{"compound": "the Σ15 (5-12)[11-2] symmetric tilt grain boundary in diamond-cubic Si", "method": "DFT-r2SCAN", "remark": "not checked against measurements", "work of cleaving the perfect crystal on the boundary's planes [J/m²]": 3.20}
{"compound": "the (20-21)[1-210] symmetric tilt grain boundary in hcp Zr", "method": "DFT-r2SCAN", "remark": "not checked against measurements", "work of cleaving the perfect crystal on the boundary's planes [J/m²]": 3.52}
{"compound": "Σ51 (117)[1-10] symmetric tilt grain boundary in rock-salt HfN", "method": "DFT-r2SCAN", "remark": "not checked against measurements", "work of cleaving the perfect crystal on the boundary's planes [J/m²]": 3.83}
{"compound": "Σ17(223)[11̄0] STGB in bcc Ta", "method": "DFT-r2SCAN", "remark": "not checked against measurements", "work of cleaving the perfect crystal on the boundary's planes [J/m²]": 5.93}
{"compound": "Σ49 (9-14)[11-2] symmetric tilt grain boundary in bcc Nb", "method": "DFT-r2SCAN", "remark": "not checked against measurements", "work of cleaving the perfect crystal on the boundary's planes [J/m²]": 4.91}
{"compound": "twin boundary on (303̄4) in WC-type TaN", "method": "DFT-r2SCAN", "remark": "not checked against measurements", "work of cleaving the perfect crystal on the boundary's planes [J/m²]": 6.87}
{"compound": "the Σ11 (995)/(-3 -3 13)[1-10] asymmetric tilt grain boundary in fcc Al", "method": "DFT-r2SCAN", "remark": "not checked against measurements", "work of cleaving the perfect crystal on the boundary's planes [J/m²]": 2.17}
{"compound": "(303̄4) twin boundary of WC (WC structure)", "method": "DFT-r2SCAN", "remark": "not checked against measurements", "work of cleaving the perfect crystal on the boundary's planes [J/m²]": 8.92}
{"compound": "the Σ5 (001) twist grain boundary in fluorite CoSi2", "method": "DFT-r2SCAN", "remark": "not checked against measurements", "work of cleaving the perfect crystal on the boundary's planes [J/m²]": 5.22}
{"compound": "asymmetric Σ9[11̄0](111)/(1̄1̄5) tilt GB of an fcc Ag bicrystal", "method": "DFT-r2SCAN", "remark": "not checked against measurements", "work of cleaving the perfect crystal on the boundary's planes [J/m²]": 2.02}
{"compound": "Σ37 (610)[001] symmetric tilt grain boundary in diamond-cubic Ge", "method": "DFT-r2SCAN", "remark": "not checked against measurements", "work of cleaving the perfect crystal on the boundary's planes [J/m²]": 2.35}
{"compound": "(1̄13) twin boundary in monoclinic HfO₂", "method": "DFT-r2SCAN", "remark": "not checked against measurements", "work of cleaving the perfect crystal on the boundary's planes [J/m²]": 4.14}